Computed values

Nb replacing C (Nb_C) in 4H-carborundum (on the 2a site with 4 Si neighbours at a mean 1.89 Å) was studied in HSE06 hybrid DFT, where its r_min(Nb–Si), charge state q = 0 equals 2.25 Å, its Nb off-site displacement, q = 0 equals 1.02 Å, its r_min(Nb–C), charge state q = -1 equals 2.25 Å and its Nb off-site displacement, q = -1 equals 1.00 Å.
a single Cu adatom on Cu(100) with W in a quarter of its top layer was studied in DFT (PBEsol) (remark: not checked against measurements; a lower route may have been missed; the added element's arrangement is assumed), where its surface exchange barrier equals 0.491 eV.
Within HSE06 (relaxed in HSE06), oxygen vacancy point defect in non-crystalline InGaZnO₄ (168-atom sample no. 1) (remark: a learned potential made the glass; not checked against measurements; the RPA puts such levels lower in energy) is found to have a depth of the thermodynamic transition level ε(+2/0) below the CBM, using the most stable site for each charge of -0.10 eV.
the reaction SiOH* → OH* + Si* on Mo/Si-terminated tetragonal MoSi2(110) was studied in harmonic transition-state theory on RPBE//rev-vdW-DF2 (remark: the barrier may be too low, as DFT didn't follow the whole path), where its log10 of the forward rate coefficient in s⁻¹ at 200 °C equals 2.8, its log10 of the forward rate coefficient in s⁻¹ at 300 °C equals 4.5, its log10 of the forward rate coefficient in s⁻¹ at 400 °C equals 5.7 and its log10 of the reverse rate constant in s⁻¹ at 300 °C, per site at unit coverages equals 7.4.
Within PBE0-D3(BJ)//ωB97X-D3(BJ), gaseous WSF⁻ (triplet, anion of: fluorosulfidotungsten) (remark: the singlet is spin-contaminated, so the true gap is probably about twice this; a ground state's spin is unsure) is found to have an electronic energy of the singlet state with respect to the triplet state of 0.27 eV.
the reaction Al(acac)(CH3)2* → Al(acac)(CH3)* + CH3* on Co(0001) (acac: acetylacetonate) was studied in rev-vdW-DF2 (remark: this method missed its lab check; no saddle, as the path falls straight to the products; the top lies below the separated reactants or products), where its Ea along the proposed path (from the adsorbed reactant) equals -0.09 eV and its E_max(proposed path) − E(gas-phase reactant) equals -1.37 eV.
the gas-phase dissociation BBr2⁻ → BBr⁻ + Br was studied in ωB97M-V//ωB97X-D3(BJ) (remark: not checked against measurements), where its dissociation energy D_0 equals 4.18 eV.
Within HSE06 hybrid DFT, Al–Ge co-doped polar o-phase HfO₂ (Pca2_1) with Al on 12.5% and Ge on 6.25% of cation sites, compensated by vacancies on 3.12% of O sites (stress-free, one quasi-random Hf26Al4Ge2O62 cell) (remark: the polar phase is strongly distorted) is found to have a mean strain-clamped static permittivity, electronic plus ionic of 23.1, a long-axis (a) static dielectric constant, strain-clamped of 20.0, an ε22^S (static) of 24.8 and a static dielectric tensor component ε33 at fixed strain, with 3 along the polar axis c of 24.4.
Within harmonic transition-state theory on RPBE//rev-vdW-DF2, the reaction Al(dmap)I2* → Al(dmap)I* + I* on Al-terminated θ-CuAl2(001) (dmap: 1-dimethylamino-2-propoxide) is found to have a log10 of the forward rate coefficient in s⁻¹ at 200 °C of 12.2, a log10 of the forward rate coefficient in s⁻¹ at 300 °C of 12.2, a log10 of the forward rate coefficient in s⁻¹ at 400 °C of 12.2, a log10 of the reverse rate constant in s⁻¹ at 300 °C, per site at unit coverages of 10.4 and a log10 of the reactive uptake coefficient per gas-surface collision at T = 300 °C of -1.2.
Within r2SCAN on r2SCAN+rVV10 geometries, a surface Co atom (bonded to H and 7 Si; 0.5 Å below the adsorbate-free surface's top heavy atom) beside reacted HI (split into I (on Co and Si) and H (on Co)) on clean Si-Co-Si trilayer-terminated CoSi₂(111) (coverage 0.91 per nm²) (remark: other products may be lower) is found to have a ground-state partial charge on Co from Bader analysis of -0.90 e and a Bader charge on Co in the core-hole state, including the charge of the hole of -0.66 e.
A Mg interstitial defect (Mgᵢ) in ScAl₇N₈ in #8 (an ordered alloy) was studied in r2SCAN meta-GGA (remark: this charge state isn't settled), where its Bader charge of the Mg atom in charge state +2 equals 1.68 e and its Bader charge of the Mg atom in charge state -1 equals 1.65 e.
a reorganized amorphous HfO₂ surface with F after removal of 3.3 O/nm² and addition of 2 F in place of each (1.20 nm² cell) was studied in r2SCAN+rVV10 (remark: a rebuilt layer, which a real surface needn't reach; from a provisional projection; one patch of a glass that a learned potential made; the slab may be too thin), where its mean back-bond ICOHP before the modification step for surface hafnium that takes up 2 added F (only bonds to fluorine and oxygen that remain intact) equals -4.65 eV and its average ICOHP per intact back bond to F or O on the modified surface, for surface Hf coordinated by 2 added F equals -4.64 eV.
A Cl atom (in ClMoO2; bonded to Mo, and to Ru of the surface) of the adsorbed product of the step MoO2Cl2 → MoO2Cl* + Cl* on (2×2)-O_hcp/Ru(0001) at θ_O = 0.25 (coverage 0.99 per nm²) was studied in PBEsol ΔSCF on r2SCAN+rVV10 geometries (remark: its lab check passed, but had no case like this; the product may have lower forms), where its chlorine 2p3/2 electron binding energy below the Fermi level after calibration against a single experimental peak equals 198.90 eV.
A Ga atom (bonded to 5 O; 3.82 Å from the defect) at an O vacancy holding one H (charge +1; as H on metal; the missing O was bonded to 3 Ga; nearest metals Ga at 1.7 Å, Ga at 1.8 Å, Ga at 2.2 Å, Ga at 3.5 Å and Ga at 3.5 Å) in amorphous Ga-Zn mixed oxide with a molar Ga-to-Zn ratio of 5:1 was studied in LAK on r2SCAN geometries (remark: such values missed their lab check; a learned potential made the glass), where its C_Q (e²qQ/h) of ⁷¹Ga equals 28.3 MHz.
monoclinic zirconium(IV) oxide was studied in rev-vdW-DF2 (remark: not checked against measurements), where its ΔHf(298 K) from Zr(s) and O₂(g, 1 bar), harmonic approximation equals -3.609 eV atom⁻¹.
Al(C2H5)2Br adsorbed on Al-terminated γ-TiAl(110) was studied in rev-vdW-DF2 (remark: this method missed its lab check on binding energies; some starts fell apart, so it may be short-lived), where its adsorption free energy in the harmonic approximation at 200 °C and 10 Pa equals -0.12 eV, its adsorption free energy in the harmonic approximation at 300 °C and 10 Pa equals 0.17 eV and its adsorption free energy in the harmonic approximation at 400 °C and 10 Pa equals 0.45 eV.
Mg replacing Si (Mg_Si) in β-trisilicon tetranitride (charge -2, atom: Si with 4 N at 1.65 to 1.75 Å, 2.9 Å from the defect) was studied in r2SCAN ΔSCF (remark: such values missed their lab check; the frozen core may make Si's shifts 10 to 20% too large), where its ΔEB(Si 2p) relative to the perfect crystal equals -1.46 eV, its initial-state contribution to the Si 2p core-level shift relative to the perfect crystal equals -1.47 eV and its final-state relaxation contribution to the Si 2p BE shift from the perfect-lattice value equals 0.01 eV.
Within scalar-relativistic ωB97M-V, a two-atom system of uncharged Mg and W in free space (lowest electronic state found, spin-unrestricted) (remark: unlike r2SCAN's) is found to have a net number of unpaired electrons at 0.5 Å of 2.
the gas-phase reaction AsEt → As + Et was studied in a collision-limit estimate on ωB97M(2)//PBE0-D3(BJ) (remark: not checked against measurements), where its maximum possible log10 k∞ at 200 °C, k∞ in s⁻¹ equals -8.0, its maximum possible log10 k∞ at 300 °C, k∞ in s⁻¹ equals -3.7 and its maximum possible log10 k∞ at 400 °C, k∞ in s⁻¹ equals -0.7.
Within RPBE + defect scattering theory, Ni on Al's site in Al3Ti in I4/mmm (the 2b Al site, D022 structure) (remark: not checked against measurements; it's magnetic in only some functionals) is found to have an isotropic average of the dilute-limit defect resistivity per at.% of 25.1 μΩ cm per at.%.
a free-standing (111) film of 5 cation layers cut from monoclinic (P21/c) Hf0.5Zr0.5O2 (Hf and Zr in alternate planes, with 4 × (O added as a peroxide) on each face per 49 Å² cell) was studied in one-shot HSE06 on r2SCAN+rVV10 orbitals and geometries (remark: this method missed its lab check; the k-mesh can miss a band edge), where its ionisation energy I from bulk Ev at the face with higher E_vac equals 9.13 eV and its ionisation potential from the bulk valence band maximum at the lower-vacuum-level face equals 8.98 eV.
Within transition-state theory on HSE06-D3(BJ)//r2SCAN+rVV10 with a CCSD(T) cluster correction, the etch step (*O)3Ge(OH) + HF(g) + H2O(g) → (*O)3GeF + H2O(g) + H2O(g) (HF replacing OH, with H2O as the proton's relay; Ge in place of the reacting Si atom) on (101)-oriented α-cristobalite SiO₂ with 4.9 single surface silanol groups per square nanometer (1.63 nm² cell) (remark: r2SCAN+rVV10 missed its lab check on barriers; a lower path may exist; the products lie above the transition state) is found to have a log10 of the rate constant in s⁻¹ for reaction from the adsorbed state at 25 °C of -3.1, a log10 of the rate constant in s⁻¹ for reaction from the adsorbed state at 250 °C of 3.4 and a log10 of the rate constant in s⁻¹ for reaction from the adsorbed state at 600 °C of 6.7.
Within r2SCAN+rVV10, h-BN-like AlN with 41.7% Y substitution on the cation sublattice, layers constrained to be planar (stress-free, one quasi-random Al28Y20N48 cell) (remark: not checked against measurements) is found to have a relative energy with respect to the wurtzite phase of 157.2 meV per formula unit.
the reaction HCl* → Cl* + H* on Si-terminated C54-TiSi2(111) precovered with 7.3 Cl per nm² (1.36 nm² cell) was studied in RPBE//rev-vdW-DF2 (remark: the layer has a lower arrangement that the search missed; the surface itself rearranges; counts from the reactant's rearranged layer; the top may be too high, as its layer is in a higher form than the reactant's; may include a further rebuilding of the surface), where its transition-state energy referenced to the vapour-phase reactant equals 0.38 eV and its ETS(covered) − ETS(clean), both relative to the gas phase equals 0.14 eV.